Computed values

[PBEsol on r2SCAN geometries] Zr (zirconium) (space group P63/mmc), dissolved Ga (remark: the same calculation in r2SCAN missed its lab check on differences between solutes): activation energy for vacancy-mediated diffusion at equilibrium, referenced to the most stable site = 3.10 eV
[optB86b-vdW on r2SCAN geometries] Os (space group P63/mmc), dissolved Cr (remark: the same calculation in r2SCAN missed its lab check on differences between solutes): activation energy for vacancy-mediated diffusion at equilibrium, referenced to the most stable site = 6.25 eV